First-principles data

At the RPBE on r2SCAN geometries level, Sc migration by the vacancy mechanism in Ta2N (space group P-31m) (on Ta's site, paired with a vacancy of Ta, rich limits set by the pure elements or spontaneous vacancies, ignoring other compounds) (remark: the same calculation in r2SCAN missed its lab check; diffusion in real samples may be far faster) shows a Ta-rich activation energy for diffusion via equilibrium vacancies of 5.79 eV and a N-rich activation energy for diffusion via equilibrium vacancies of 4.62 eV. According to rev-vdW-DF2, the band of the twist of CH2 bonded to two C (mixed with the rock of CH3 bonded to C; bend of CH bonded to two C and Ru; one mode per cell) at the reacting site before the step O-H* + O-Ru(EtCp)* → (O)2Ru* + EtCpH (earlier: Ru(EtCp)(dmpd) binds at O-H and loses dmpd as Hdmpd; dmpd = 2,4-dimethylpentadienyl) on amorphous SiO2 surface with 4.1 OH groups per nm² (simulation cell of 1.5 nm²) (remark: not checked against measurements; one small patch, and a learned potential made the glass) has an IR band intensity per simulation cell (electric field along the surface normal) of 0.1 km/mol. At the DFT-HSE06 level, a W substitutional on Hf next to a Mg substitutional on Hf in HfZrO4 (space group Pc) (polar orthorhombic phase, Hf and Zr in alternate (001) planes, charge -1, spin 1/2, about C1 symmetry, nucleus: Hf with 7 O at 2.03 to 2.26 Å, 3.81 Å from the atom with the most spin) (remark: hardly checked against measurements for such a metal; the isotropic part lacks core polarization) shows a Hf-177 isotropic HFCC of 3.40 MHz and an axial part (A∥ − A_iso)/2 of the ¹⁷⁷Hf hyperfine tensor of 0.34 MHz. At the DFT-r2SCAN level, the F-43m GaP host with carbon incorporated at 1.56% of the phosphorus lattice positions (3.9×10²⁰ cm⁻³) (neutral dopants in a periodic supercell, undoped r2SCAN lattice parameters, without SOC) (remark: not checked against measurements) shows a free-hole-to-acceptor ratio p/NA of 1. According to rev-vdW-DF2, the reaction Ru(dmbd)(CO)3* → Ru(CO)3* + dmbd* on Ru(10-15) (dmbd: 2,3-dimethylbutadiene) (remark: this method puts whole depositions too far uphill) has a reaction energy with each species adsorbed separately of -0.94 eV. According to DFT-r2SCAN, the F-43m InAs host with manganese incorporated at 3.12% of the indium lattice positions (5.6×10²⁰ cm⁻³) (r2SCAN+rVV10 cell dimensions of the dopant-free crystal, periodic dopants in the neutral charge state, local point group -43m) (remark: not checked against measurements) has an average bond length around Mn of 2.515 Å, an off-centre displacement of manganese of 0.00 Å, a total moment μ_tot per dopant of 4.09 Bohr magnetons and an average distance from the original host atom to its nearest neighbors before substitution of 2.634 Å. At the r2SCAN+rVV10 level, polar orthorhombic (Pca21) Hf0.5Zr0.5O2 with Al on 3.12% of the cation sites and H on 1.56% of the anion sites (stress-free, one quasi-random Zr16Hf15AlO63H cell, uniform polarization reversal with oxygen crossing the cation planes, through Pbcm) (remark: this method missed its lab check; real films switch at far lower fields) shows a forward-switching intrinsic Ec, from the steepest gradient of the energy–polarization path of 15.7 MV/cm and a backward-switching intrinsic Ec, from the steepest gradient of the energy–polarization path of 13.1 MV/cm. According to optB86b-vdW, a 6-layer stack of WSe2 in AbA BcB CaC BcB CaC BcB stacking (sites lettered from the bottom, anions in capitals) (remark: not checked against measurements; sensitive to the choice of valence shells) has a per-interface interlayer cohesive energy of 24.85 meV Å⁻². At the PBEsol on r2SCAN geometries level, substitutional Ag on the Ni site in amorphous Ni60Nb40 (averaged over sites) (remark: not checked against measurements; a learned potential made the glass; only 1 site gave a value; sites were chosen for an easy hop of the host's atom) shows a binding energy with an adjacent nickel vacancy, positive when binding is favorable of 0.24 eV and an activation barrier for a jump into an adjacent vacant Ni site of 0.11 eV. At the r2SCAN+rVV10//rev-vdW-DF2 level, the reaction CCCC(CF2)O* → CCCC(CF)O* + F* on Al/Cu-terminated η2-CuAl(001) (axes b < c < a) (remark: not checked against measurements; the surface itself rearranges) shows a reaction energy with each species adsorbed separately of -1.32 eV. According to PBEsol on HSE06 geometries, a H interstitial next to a H interstitial in zircon (ZrSiO4) (charge +1, spin 1/2, about C1 symmetry, nucleus: Zr with 8 O at 2.16 to 2.49 Å, with the most spin) (remark: hardly checked against measurements for such a metal; this charge is never the stable one; the orbital term is left out, and may be large; the isotropic part lacks core polarization) has a ⁹¹Zr dipolar hyperfine term T (A∥ = a_iso + 2T) of 18.9 MHz. At the PBEsol ΔSCF on r2SCAN geometries level, an added O atom (bonded to 5 Ta at 2.18 to 2.59 Å; in the electrode's outer plane) at O on N's site (in the electrode's outer plane) in a stack of TaN(001)/a-SiO2/TaN(001) stack with 4.0 extra O atoms per nm² (remark: atoms' shifts narrowly missed their lab check; one small model of the interface; the shift's zero is unsure by a few tenths of an eV) shows an O 1s core-level shift (CLS) referenced to the average binding energy 3 to 5.5 Å from the metal in amorphous SiO2 with the defect absent of -1.24 eV, an O 1s binding energy shift due to initial-state effects, taking as reference the mean line 3 to 5.5 Å from the metal in the defect-free amorphous SiO2 layer of 1.08 eV and a final-state (screening) contribution to the O 1s binding-energy shift with respect to the mean peak position 3–5.5 Å from the metal in amorphous SiO2 without the defect of -2.32 eV.